Within r²SCAN+rVV10, OH adsorbed on hydroxylated monoclinic HfO2(001), with 7.6 bridging OH per nm² (molecularly adsorbed at 0.95 per nm²) is found to have a shortest interfacial O-Hf bond, adsorbate O to substrate Hf of 2.14 Å, a shortest O-H···O hydrogen bond length, from surface H to acceptor O of 1.97 Å and a largest change in O–H bond distance upon adsorption of -0.008 Å.